First-principles data

* Mg<sub>2</sub>ZnS<sub>3</sub> (space group Cc, #9), carriers: electrons: PBEsol, with the gap widened to HSE06's electronic permittivity with the gap widened to HSE06's 4.1, static permittivity with the gap widened to HSE06's 7.0